First-principles data

O2 on clean Ru(10-10) (non-dissociative adsorption, θ = 1.09 nm⁻²) was studied in RPBE (remark: at best metastable, as a reacted form is lower in r2SCAN+rVV10), where its shortest interfacial O-Ru bond, adsorbate O to substrate Ru equals 2.17 Å.
Within RPBE//rev-vdW-DF2, the dissociation of adsorbed Si3H8 into adsorbed SiH3SiHSiH3 and adsorbed H on the Si-terminated (011) surface of MnP-type RhSi (b < a < c setting) precovered with 10.1 F per nm² (A = 1.58 nm²) (remark: the surface itself rearranges; the layer rearranges into a lower form than its reference; the layer has a lower arrangement that the search missed; counts from the reactant's rearranged layer; the top may be too high, as its layer is in a higher form than the reactant's; may include a further rebuilding of the surface; DFT didn't follow the whole path; the reactant is unbound in this method, so this means little) is found to have a barrier height from the adsorbed reactant to the transition state of 0.37 eV.
Within r2SCAN+rVV10, a C atom (bonded to 3 H and N; C-N 1.49 Å; one of 5 alike) of intact adsorbed Al(NMe2)3 on bare CoSi2(111), ending in a Si-Co-Si trilayer (coverage 0.91 per nm²) is found to have a bond distance R(C–H) of 1.09 Å and a z coordinate relative to the highest non-hydrogen atom of the slab without adsorbate of 2.6 Å.
Within r2SCAN-D4/SMD//B3LYP-D4, the aqueous reaction of HF with Si(NH2)2(OH)–NHSiH3 (a molecular model of silicon nitride) to cleave the Si–N linkage (no added explicit water, 1 mol L⁻¹ etchant, associative reaction path) (remark: this method missed its lab check) is found to have a ΔGPC relative to isolated reactants (T = 25 °C) of -73.2 kJ/mol.
A primary B recoil in cubic BN (F-43m) (struck atom bonded to 4 N, 27.1 eV transferred, single event, 184 atoms per cell, 0 K, initial momentum ~3° off [110] and 38° off the direction to a bonded atom, B lying 2.5 Å downrange at a lateral offset of 0.1 Å) was studied in r2SCAN molecular dynamics, where its PE at 23.72 fs, referenced to the perfect lattice equals 19.91 eV, its PE at 35.09 fs, referenced to the perfect lattice equals 20.07 eV, its PE at 52.34 fs, referenced to the perfect lattice equals 19.50 eV, its PE at 77.36 fs, referenced to the perfect lattice equals 20.13 eV and its PE at 114.63 fs, referenced to the perfect lattice equals 19.29 eV.
Within r2SCAN+rVV10 on rev-vdW-DF2 geometries, an ordered monolayer of the thiol C11H22S (R-SH → RS* + H*, R = undec-10-enyl, H* on a surface anion) on bare monoclinic ZrO2(-111) (2.25 molecules per nm², 1 per cell) (remark: this kind of calculation missed its lab check; such changes were mostly too negative) is found to have a ΔΦ (vacuum level shift, no band bending) of -0.63 eV.
An O atom (bonded to 4 In; 2.66 Å from the defect) at interstitial H (charge -1; as H on metal; nearest metals In at 1.9 Å, In at 2.1 Å, In at 2.9 Å, In at 3.3 Å and In at 3.4 Å) in amorphous In2O3 was studied in DFT (r2SCAN) (remark: not checked against measurements; a learned potential made the glass; usually not the lowest form at this charge; without the cell's charged background, about 0.2 eV higher per unit of positive charge; with the core hole its sign may differ), where its initial-state ΔBE(O 1s) vs. the O mean in the defect-free film equals -0.42 eV and its defect-induced initial-state shift in the O 1s binding energy of the same atom equals 0.03 eV.
gaseous CrO2H(OiPr) (name: hydrido(isopropoxo)dioxochromium) was studied in binary-encounter-Bethe (BEB) theory on G0W0 levels//ωB97X-D3(BJ) (remark: not checked against measurements), where its peak electron-impact TICS equals 16.5 Å² and its electron energy at the ionization cross section maximum equals 88 eV.
Ge replacing Y complexed with N replacing O in cubic O3Y2 (charge +1, C1 symmetry, local vibrational mode: the 3rd highest of 4) was studied in DFT (r2SCAN) (remark: its lab check passed, but had no case like this; may lie within the host's longitudinal optical band), where its Δω_harm (¹⁴N → ¹⁵N at the defect N) equals -4.2 1/cm.
Within LAK with a full core hole on r2SCAN geometries, an O atom (neighbours Ga at 1.87 Å (which has 4 O), In at 2.15 Å (5 O), In at 2.18 Å (6 O); 2.6 Å from the defect) at an O vacancy (charge +2; the missing O was bonded to 1 In and 2 Ga; nearest metals Ga at 2.2 Å, In at 2.3 Å, Ga at 2.4 Å, Ga at 3.4 Å and Zn at 3.5 Å) in amorphous In-Ga-Zn-O (In:Ga:Zn = 2:3:1) (1 eV smearing, energy calibration from the experimental ZnO peak position) (remark: such values missed their lab check; a learned potential made the glass) is found to have an O K-edge onset energy (σ = 0.25 Mb) of 531.40 eV, a center of gravity of the O K-edge absorption from 528 to 548 eV of 538.28 eV, a 1st peak energy in O K-XANES (of 2 peaks) of 532.6 eV and an O K-edge absorption peak energy (2nd of 2 peaks) of 537.7 eV.
Within r2SCAN with semicore states, an O atom (bonded to 2 Ga and 1 Zn at 1.84 to 1.97 Å) in amorphous In-Ga-Zn-O (In:Ga:Zn = 1:3:6) (defect-free, melt-quenched sample 7) (remark: such values missed their lab check; a learned potential made the glass) is found to have a ¹⁷O NMR quadrupolar coupling parameter C_Q of 5.33 MHz.
Within harmonic transition-state theory on rev-vdW-DF2, HCOOH* → HCOO* + H* on Ir(111) precovered with 7.8 CO/nm² (A = 1.03 nm²) (remark: this method missed its lab check on clean surfaces' barriers; the layer rearranges into a higher form than its reference, and a lower one may exist) is found to have a log10 of the rate constant of the forward reaction in s⁻¹ at 200 °C of 9.5, a log10 of the rate constant of the forward reaction in s⁻¹ at 300 °C of 10.1, a log10 of the rate constant of the forward reaction in s⁻¹ at 400 °C of 10.6 and a log10 of the site-normalized backward rate constant in s⁻¹ at unit coverages, 300 °C of 5.8.